At the r²SCAN level, the largely disordered Mg3Pt–a-Al2O3 interface, interfacial oxygen 2 nm⁻² (remark: a learned potential made the glass) shows a separated-electrode WF of 3.663 eV and an unrelaxed Wad of 2.808 J/m^2.
At the r²SCAN+rVV10 level, a cubic Pd(100)/cubic ZnSe2(100) junction (remark: this method failed a lab check: work of separation) shows an interface separation energy of 2.33 J/m^2.